Simulation summary

compound & space group & case & method & calculated largest energy gap near the Fermi level [eV] \\
\hline
monoclinic ThTe$_{2}$I$_{2}$ & C2/m & neutral vacant Th site (VTh), 30-atom simulation cell & HSEsol & 1.062 \\